Computed values

Cd6S3Se2Te in No. 123 by SevenNet-l3i5 (machine-learned potential) -> volume 23.3 Å³ per atom
GeSb2Se2Te2 in No. 166 by PET-OMat-S (machine-learned potential) -> volume 27.4 Å³ per atom